According to hybrid DFT (HSE06), rhombohedral SnCoLa$_2$ (space group R3m) (remark: doubtful: the average over energy may be far from the value at the Fermi level itself, and can even change the other way) has an electronic density of states near the Fermi level (within about 0.2 eV) of 0.840 states/eV per atom.
According to hybrid DFT (HSE06), trigonal Cr$_2$VSiC$_4$ (space group P3m1) has an elastic tensor component C$_{33}$ of 294.4 GPa, an elastic tensor component C$_{44}$ of 75.18 GPa, a polycrystalline Poisson's ratio ν (Hill average) of 0.341, a longitudinal sound speed in the polycrystalline material of 8.546 km s⁻¹, a polycrystalline shear wave velocity of 4.201 km s⁻¹ and a Θ$_D$ (elastic) of 647.6 K.
According to rVV10, monoclinic Ga$_2$TeS$_4$ (space group C2/m) has a m$_h$* (harmonic average over directions) of 0.679 m₀, a G$_H$ of 13.56 GPa, a Young's modulus (Voigt–Reuss–Hill average) of 33.87 GPa, a maximum phonon frequency at Γ (simulation cell) of 376.7 1/cm and a polycrystalline Poisson's ratio ν (Hill average) of 0.249.
At the DFT (PBEsol) level, trigonal SnCd$_5$S$_5$Te (space group P3m1) (in the Pb$_5$SnS$_5$Te lattice) (remark: without LO-TO splitting) shows a highest Γ-point phonon frequency of 269 1/cm.
At the hybrid DFT (HSE06) level, BaMgCu2 (space group R-3m) (on the lattice of BaMgAu2) (remark: without LO-TO splitting) shows a highest Γ-point phonon frequency of 225 1/cm.
According to DFT (LDA), cubic GaRh$_3$ (space group Pm-3m) has an atomic volume of 13.4 A^3/atom.
At the DFT (r2SCAN) level, tetragonal Ga$_3$Nb (space group I4/mmm) (ε = +1.6% along [001], all other strain components zero) shows an electronic density of states near the Fermi level (within about 0.2 eV) of 0.144 states/eV per atom, a ħω_p,ab of 2.061 eV, a bulk resistivity × MFP, directional mean of 50.69 10⁻¹⁶ Ω m², a product of resistivity and electron mean free path in the ab plane of 59.41 10⁻¹⁶ Ω m², a c-axis resistivity–mean free path product of 39.18 10⁻¹⁶ Ω m² and a ΔE vs. the undeformed cell of 3.321 meV per atom.
At the sX-LDA level, tetragonal B$_2$CS (space group I-42d) shows an atomic volume of 8.5 A^3/atom.